DFT results

| Compound | System | Method | Remark | ΔE_barrier for the DW to pass the defect, overall, easier direction [eV] | Largest overall uphill energy for the domain wall to get past the defect, harder of the two directions [eV] |
|---|---|---|---|---|---|
| substitutional Mg on the Al site with a paired N vacancy at the 180° domain boundary on the (11-20) plane in wurtzite AlN | the armchair inversion boundary, charge +2, defect at (0.333, 0.667, 0) and (-0.333, 0.333, 0) of the non-polar parent's cell, one defect per 107 Å² of wall, wall moving held flat | HSE06 on r2SCAN+rVV10 geometries | not checked against measurements; uncorrected for its images' field, which can attract the wall | 2.312 | 2.547 |
| Sr_Hf–V_O complex at the 180° (100) domain wall in orthorhombic Pca2_1 Hf0.5Zr0.5O2 | with the tetragonal pattern reversed and the polar layers in register, cations ordered in planes that alternate along c, charge 0, defect at (0, 0, 0) and (0.25, -0.25, 0.25) of the non-polar parent's cell, 3-fold O site, one defect per 51 Å² of wall, wall moving with oxygen crossing the cation plane | r2SCAN+rVV10 | not checked against measurements; the wall slides freely from some places; a well on the path isn't counted | 1.356 | 1.360 |